We ran r2SCAN+U on Fe2SiO4 (Pnma) and found that its μ0M is 0.00 T and its min(E_non-FM) − EFM is -15 meV per magnetic atom. When Fe23O25 (P-1, No. 2) is calculated with r2SCAN+U (remark: the magnetic order is undecided), the μ0M is 0.09 T and the min(E_non-FM) − EFM is -38 meV per magnetic atom. When NiSO4 (Cmcm) is calculated with r2SCAN+U, the μ0M is 0.00 T and the min(E_non-FM) − EFM is -10 meV per magnetic atom. When FeCa2N2 (C2/m, No. 12) is calculated with r²SCAN, the μ0M is 0.00 T and the min(E_non-FM) − EFM is -343.9 meV per magnetic atom.